DFT results

orthorhombic In3Zr5 (Cmmm) by DFT (r2SCAN) → lowest optical phonon at the zone centre (negative if imaginary) 17.55 cm⁻¹
Zr4LiCu (Cmmm) by DFT (PBEsol) → lowest optical phonon at the zone centre (negative if imaginary) 108.5 cm⁻¹